First-principles data

crystal, system, method, remark, surface stress along the 5.01 Å cell edge (tensile positive) [N/m], surface stress perpendicular to the 5.01 Å cell edge (tensile positive) [N/m], shear surface stress abs(f_12) (axis 1 along the 5.01 Å lattice vector) [N/m]
"free-standing HfO₂ slab (parent phase: polar orthorhombic Pca21, orientation: (100), cation layers: 6)", "P ∥ c, 1 × (O → NH) per face, 25 Å² cell", r2SCAN+rVV10, not checked against measurements, 0.25, 0.29, 5.56